Computed values

When missing O atom near the interface of amorphous HfO2 with amorphous In3GaZn2O8 (6.0 Å into the amorphous HfO2 from interface 2, total charge +1, reaction: H in the O vacancy → the vacancy + H on a nearby anion) is calculated with r²SCAN (remark: one path at one site in one model; may include a change elsewhere in the stack; a lower spin state wasn't relaxed; not checked against measurements), the forward reaction barrier is 2.85 eV.
We ran ωB97M(2)//PBE0-D3(BJ) on the gas-phase reaction SiH3(iBu) → SiH4 + Me2C=CH2 (remark: not checked against measurements) and found that its enthalpy of activation at 298 K (one step) is 302.3 kJ/mol.
When the surface step CH3CHCCCH2(ads) → CH3CCCCH2(ads) + H(ads) on CsCl-structured RuSi(110) with mixed Ru/Si termination is calculated with r²SCAN+rVV10//rev-vdW-DF2 (remark: the same calculation in rev-vdW-DF2 missed its lab check), the reaction barrier measured from the adsorbed reactant is 1.24 eV and the TS energy vs. gas-phase reactant is -1.50 eV.
We ran RPBE//r²SCAN+rVV10 on H2O adsorbed on a full inhibitor layer of acetylacetone (enol) (bound by Hacac → C5H7O2* + ½ H2; 2.7 per nm²) on bare Cu(111) slab (A = 1.48 nm² per cell) (remark: r2SCAN+rVV10 missed its lab check on layers' densities and losses; includes a rearrangement of the surface) and found that its molecular adsorption energy (negative if bound) is -0.19 eV.
When an In atom (neighbours O at 2.13, 2.13, 2.20, 2.20 and 2.58 Å; H at 1.88 Å; nearest metal In at 3.16 Å; 1.88 Å from the defect) at an O vacancy holding two H (charge 0; as two H on metals; the missing O was bonded to 1 In and 2 Zn; nearest metals Zn at 2.2 Å, In at 2.2 Å, Zn at 2.4 Å, In at 2.9 Å and Zn at 3.2 Å) in amorphous 2:1:3 indium-gallium-zinc oxide is calculated with HSE06 ΔSCF on r²SCAN geometries (remark: not checked against measurements; a learned potential made the glass), the In 3d chemical shift in binding energy, referenced to the average of all In sites in the defect-free film is 0.14 eV.
When the point defect Pb_Ge in Ge (uncharged defects, concentration 1×10^20 cm^-3) is calculated with PBEsol (partly with r²SCAN force constants) + T-matrix and Boltzmann transport (remark: the same calculation in r2SCAN missed its lab check; the host's gap nearly or wholly closes in this functional), the average defect scattering rate of 0.5 THz phonons from the force-constant difference alone is 0.0068 ns⁻¹, the average defect scattering rate of 1 THz phonons from the force-constant difference alone is 0.13 ns⁻¹, the average defect scattering rate of 1.5 THz phonons from the force-constant difference alone is 4.2 ns⁻¹, the average defect scattering rate of 2 THz phonons from the force-constant difference alone is 49 ns⁻¹, the average defect scattering rate of 3 THz phonons from the force-constant difference alone is 28 ns⁻¹ and the average defect scattering rate of 4 THz phonons from the force-constant difference alone is 0.57 ns⁻¹.
When the etch step (*Si)GeH3 → *SiH + GeH2(g) (GeH2 leaving; once the site has reacted with 2 H2) on H/Si0.5Ge0.5(100)-(2×1) at a coverage of one H on each dimer atom (before its 1.53 and 2.39 Å bonds break, the reacting Ge has bonded neighbors H at 1.53, 1.53, 1.54 Å and Si at 2.39 Å, simulation cell area 1.22 nm²) is calculated with r²SCAN+rVV10 (remark: one random arrangement of the alloy; the saddle covers only part of the step), the Δμ_z per cell (TS − initial surface, z pointing out of the surface) is 0.00 e Å, the Hirshfeld partial charge on the reacting silicon in the transition state is 0.06 e, the Hirshfeld partial charge on the reacting germanium in the transition state is 0.12 e and the Hirshfeld partial charge on the reacting hydrogen in the transition state is -0.05 e.
We ran HSE06 + Boltzmann transport with a constant mean free path on alpha-ThSi2-type LaGe2 (geometry optimized at the r²SCAN level) (remark: the same calculation in r2SCAN missed its lab check) and found that its low-field Hall coefficient R_0 for H ∥ a at T = 295 K is -3.25 ×10⁻¹⁰ m³/C, its R_H (ordinary, B → 0, B ∥ c, T = 295 K, negative if electron-like) is -12.0 ×10⁻¹⁰ m³/C and its low-field ordinary Hall constant at 295 K, averaged over field directions (positive if hole-like) is -6.17 ×10⁻¹⁰ m³/C.